PBEsol ΔSCF on r²SCAN+rVV10 geometries run on clean (110) surface of tungsten, surface W atom (bonded to 10 W, and to 2 F of the adsorbate; 0.1 Å above the adsorbate-free surface's top heavy atom) beside reacted NF3 (split into N (on W) and 3 × F (on W)), areal coverage of 0.88 per square nanometer (remark: its lab check passed, but had no case like this; other products may be lower) finished: core-level W 4f7/2 binding energy (from the Fermi level, calibrated to one measured line) = 31.63 eV, core-level W 4f7/2 binding-energy shift (relative to the substrate's own line) = 0.24 eV